Computed values

1. Cd3HgS4 [P-43m]: HSE06 computed largest gap near EF 1.649 eV, computed gap between the highest occupied and lowest unoccupied levels 1.649 eV
2. YSc3Al4N8 [Cm]: HSE06 computed largest gap near EF 2.008 eV, computed gap between the highest occupied and lowest unoccupied levels 2.008 eV
3. CTAS (Ca3Al3Si2TaO14), Ge on the Al site, 1 in 9: BEEF-vdW (remark: doubtful: the cell isn't fully relaxed) computed largest gap near EF 2.901 eV, computed gap between the highest occupied and lowest unoccupied levels 0.453 eV
4. HfSn2SiO8 [I-4m2], neutral Si vacancy, 48-atom cell: vdW-DF-cx (remark: doubtful) computed largest gap near EF 1.366 eV
5. SiGe [Pmmn], Bi on the Si site, 1 in 16: HSE06 computed largest gap near EF 0.507 eV, computed gap between the highest occupied and lowest unoccupied levels 0.000 eV; vs experiment: Si0.5Ge0.5 (alloy, amorphous): optical gap = 1.43 eV (film, hydrogenated a-Si,Ge:H, about 50 at.% Ge, magnetron sputtered, Tauc plot)
6. YScN2 [R-3m], neutral Y vacancy, 28-atom cell: LDA (remark: doubtful: the moment doesn't fit the electron count, so bands are partly filled on this k-mesh) computed largest gap near EF 0.530 eV, computed gap between the highest occupied and lowest unoccupied levels 0.000 eV
7. Si2Te2I [P-1]: HSE06+D3(BJ) computed largest gap near EF 1.807 eV, computed gap between the highest occupied and lowest unoccupied levels 1.807 eV
8. Al6PAs5 [P-4m2], neutral As vacancy (site 1 of 3), 48-atom cell: HSE06 (remark: doubtful) computed largest gap near EF 1.031 eV, net spin magnetisation per cell 1 μ_B